r2SCAN+rVV10//rev-vdW-DF2 predicts that conversion of surface-bound cyclo[C(CH$_2$CH$_2$)CH(O)CHCHCHCH] to cyclo[C(CH$_2$CH)CH(O)CHCHCHCH] by O adatoms, with OH* as co-product, on Ru(10$\bar{1}$1) (remark: not checked against measurements) has a ΔE of reaction with adsorbates at infinite separation of 0.20 eV. RPBE//rev-vdW-DF2 gives the bond-breaking step that turns adsorbed Ti(NH$_3$)Br$_3$ into adsorbed Ti(NH$_3$)Br$_2$ plus bromine adatom on N/Ti-terminated TiN(100) (remark: this method puts whole depositions too far uphill) a ΔE of reaction with adsorbates at infinite separation of 0.34 eV.